DFT-r2SCAN run on Ca3B2N4 (space group C2/m) finished: EFG tensor eigenvalue V_zz for B = -3.57 ×10²¹ V/m², asymmetry parameter η of the B EFG tensor = 0.01, magnitude of e²qQ/h at the B site = 3.50 MHz, highest ν_NQR(B) = 1.75 MHz
DFT-r2SCAN run on Li12Na2KCsSi4O16 (space group I4/m) finished: electron mass m* in the basal (ab) plane = 0.53 m0, m_e*[001] = 0.59 m0
DFT-r2SCAN run on Al3Ni2V (space group P4/mmm) finished: fractional change in magnetic moment per fractional change in volume = 4.24, bulk modulus (K) = 141 GPa
r2SCAN+rVV10 run on C2H6AlCl3Se (space group Pbcm) finished: average Bader volume of Al = 4.9 Å^3, average Bader volume of C = 11.2 Å^3, average Bader volume of H = 6.0 Å^3, average Bader volume of Se = 28.3 Å^3, average Bader volume of Cl = 34.2 Å^3
r2SCAN+rVV10 run on HgFr4As2 (space group R-3m) finished: average Bader volume of Fr = 48.3 Å^3, average Bader volume of Hg = 36.3 Å^3, average Bader volume of As = 47.8 Å^3
DFT-r2SCAN run on Bi2OSe2 (space group Ibam) finished: EFG tensor eigenvalue V_zz for Bi = -34.7 ×10²¹ V/m², asymmetry parameter η of the Bi EFG tensor = 0.15, magnitude of e²qQ/h at the Bi site = 354 MHz, highest ν_NQR(Bi) = 58.9 MHz, EFG tensor eigenvalue V_zz for O = -2.50 ×10²¹ V/m², asymmetry parameter η of the O EFG tensor = 0.13
r2SCAN+rVV10 run on Np3YRb4S8 (space group R-3m) finished: net magnetization = 0.75 Bohr magnetons per atom
DFT-r2SCAN run on Pd7Te (space group Fm-3m) (remark: metallic, and in good metals electrons carry most of the heat) finished: B/G ratio = 6.38, P-wave velocity V_P = 4.19 km/s, transverse acoustic velocity = 1.51 km/s, mean acoustic wave velocity = 1.71 km/s, Debye temperature θ_D = 204 K, minimum lattice thermal conductivity = 0.64 W m-1 K-1
DFT-r2SCAN run on Ga2Pt2Sr (space group I4/mmm) finished: absorptive part of the interband relative permittivity at 0.5 eV = 65, absorptive part of the interband relative permittivity at 0.75 eV = 50, absorptive part of the interband relative permittivity at 1 eV = 37, absorptive part of the interband relative permittivity at 1.25 eV = 26, absorptive part of the interband relative permittivity at 1.5 eV = 20, absorptive part of the interband relative permittivity at 2 eV = 19
DFT-r2SCAN run on TiMn5Rh6 (space group Cmmm) finished: net magnetization = 1.83 Bohr magnetons per atom
DFT-r2SCAN run on Ta2Fe3S8 (space group Pbam) finished: electronic density of states N(E_F) with SO coupling = 0.15 per eV per atom, cohesive energy including spin-orbit coupling = 4.82 eV atom⁻¹
DFT-r2SCAN run on Ir2MnCr (space group Pmm2) finished: highest spin moment in any atom-centred sphere = 3.43 μ_B
DFT-r2SCAN run on Ba5Tm8Zn4O21 (space group I4/m) (remark: 4f levels left out) finished: band-gap shift per unit pressure = -0.2 meV/GPa, theoretical dE_g/d ln V = 0.02 eV, theoretical V(∂E_g^dir/∂V) = -0.12 eV, bulk modulus (K) = 138 GPa
DFT-r2SCAN run on AlGa2Zr2 (space group Fdd2) finished: modulus of elasticity in shear = 79.0 GPa, Young modulus = 195 GPa, Poisson ratio = 0.23, calculated density = 6.41 g/cc, bulk modulus (K) = 122 GPa, elastic anisotropy index Aᵁ = 0.07
r2SCAN+rVV10 run on SbS2O8 (space group P-3m1) finished: density of states at the Fermi level = 0.18 per eV per atom
DFT-r2SCAN run on PdIn6Sn2 (space group Amm2) finished: bare plasma frequency ω_pl = 5.64 eV, rms Fermi velocity ⟨v_F²⟩^(1/2) = 8.34 ×10⁵ m/s, resistivity–mean free path product (ρλ) = 13.8 ×10⁻¹⁶ Ω m², lowest Drude plasma frequency = 4.89 eV, maximum plasma frequency = 6.40 eV, resistivity × MFP along the best axis = 11.4 ×10⁻¹⁶ Ω m²
DFT-r2SCAN run on CoNa2H5 (space group P4/mmm) finished: EFG tensor eigenvalue V_zz for Na = 1.67 ×10²¹ V/m², asymmetry parameter η of the Na EFG tensor = 0.51, magnitude of e²qQ/h at the Na site = 4.20 MHz, highest ν_NQR(Na) = 2.19 MHz, EFG tensor eigenvalue V_zz for Co = 16.0 ×10²¹ V/m², asymmetry parameter η of the Co EFG tensor = 0.00
DFT-r2SCAN run on PuY2LaS4 (space group P2/m) finished: bare plasma frequency ω_pl = 2.88 eV, rms Fermi velocity ⟨v_F²⟩^(1/2) = 3.60 ×10⁵ m/s, resistivity–mean free path product (ρλ) = 23.9 ×10⁻¹⁶ Ω m², lowest Drude plasma frequency = 2.61 eV, maximum plasma frequency = 3.10 eV, resistivity × MFP along the best axis = 21.0 ×10⁻¹⁶ Ω m²
DFT-r2SCAN run on Al3Cu4 (space group R-3) finished: C15 = 40.2 GPa
DFT-r2SCAN run on AlNi14As (space group P4/mmm) finished: mean net atomic charge of Ni from Bader analysis = -0.13 e, mean net atomic charge of Al from Bader analysis = 2.03 e, mean net atomic charge of As from Bader analysis = -0.16 e
r2SCAN+U shifted to the HSE06 gap run on Co2La2O5 (space group Pnma) finished: n_∞ = 2.10, high-frequency relative permittivity = 4.40, 589 nm refractive index = 2.16, optical anisotropy Δn in the long-wavelength limit = 0.019, birefringence Δn at 589 nm = 0.021, Abbe value = 25
r2SCAN+U run on PuRbCs2Cl6 (space group P21/c) finished: mean net atomic charge of Cs from Bader analysis = 0.89 e, mean net atomic charge of Rb from Bader analysis = 0.87 e, mean net atomic charge of Pu from Bader analysis = 2.06 e, mean net atomic charge of Cl from Bader analysis = -0.78 e
DFT-r2SCAN run on GaPdSr (space group Pnma) finished: bare plasma frequency ω_pl = 3.56 eV, rms Fermi velocity ⟨v_F²⟩^(1/2) = 4.31 ×10⁵ m/s, resistivity–mean free path product (ρλ) = 17.9 ×10⁻¹⁶ Ω m², lowest Drude plasma frequency = 3.06 eV, maximum plasma frequency = 4.16 eV, resistivity × MFP along the best axis = 14.0 ×10⁻¹⁶ Ω m²
DFT-r2SCAN run on Ir12CaB6 (space group R-3m) finished: bare plasma frequency ω_pl = 2.83 eV, rms Fermi velocity ⟨v_F²⟩^(1/2) = 2.46 ×10⁵ m/s, resistivity–mean free path product (ρλ) = 16.5 ×10⁻¹⁶ Ω m², lowest Drude plasma frequency = 2.72 eV, maximum plasma frequency = 3.05 eV, resistivity × MFP along the best axis = 16.4 ×10⁻¹⁶ Ω m²